DFT results

NaPbMgInSe4 in P2/m / DFT-r2SCAN / formation energy: -1.00 eV/atom
MgSnN2 in Pna2_1 / r2SCAN+rVV10 / formation energy: -0.56 eV/atom
HfSiAs in P4/nmm / DFT-r2SCAN / formation energy: -0.75 eV/atom
rock-salt LaP in Fm-3m / DFT-HSE06 / formation energy: -1.79 eV/atom [expt.: formation enthalpy -72.2 kcal/mol (NaCl type)]
ordered Sn0.5Ge0.25Si0.25 in I-42d / DFT-r2SCAN / formation energy: 0.09 eV/atom
CuZn2Ga in Fm-3m / DFT-r2SCAN / formation energy: 0.11 eV/atom
LiPd2Te in Fm-3m / DFT-r2SCAN / formation energy: -0.51 eV/atom
TaV5C3 in C2/m / DFT-r2SCAN / formation energy: -0.48 eV/atom
Sr3Sc2Si3O12 in Ia-3d / DFT-r2SCAN / formation energy: -3.41 eV/atom
HfTa2MoC4 in R-3m / DFT-r2SCAN / formation energy: -0.59 eV/atom
CdZnHf2N4 in P3m1 / r2SCAN+rVV10 / formation energy: -1.12 eV/atom
In3SiS4 in I-43m / DFT-r2SCAN / formation energy: -0.47 eV/atom
SrI2 in P42/mnm / DFT-HSE06 / formation energy: -1.88 eV/atom [expt.: SrI2 (orthorhombic, Pbca): formation enthalpy -1.96 eV/atom]
NaPd2Se3 in P-3m1 / r2SCAN+rVV10 / formation energy: -0.59 eV/atom
L10 MnGa in P4/mmm / DFT-r2SCAN / formation energy: -0.23 eV/atom
LiPaTcBi in F-43m / DFT-HSE06 / formation energy: -0.22 eV/atom
CsNaSb in C2/m / r2SCAN+rVV10 / formation energy: -0.52 eV/atom
Bi2CdO4 in P4_2/mbc / DFT-r2SCAN / formation energy: -1.24 eV/atom
TaGeSb in P4/nmm / DFT-PBEsol / formation energy: -0.27 eV/atom
ZnTi4N5 in I4/m / DFT-r2SCAN / formation energy: -1.55 eV/atom
AgP2 in C2/c / DFT-r2SCAN / formation energy: 0.01 eV/atom [expt.: AgP2 (P21/c): formation enthalpy -11 kcal/mol (298 K)]
Bi2ZrO4Cl2 in I4/mmm / DFT-r2SCAN / formation energy: -2.13 eV/atom
CsGa5Sb6 in Pnn2 / r2SCAN+rVV10 / formation energy: -0.26 eV/atom
SrLa2B15H2 in I4/mmm / DFT-PBEsol / formation energy: -0.52 eV/atom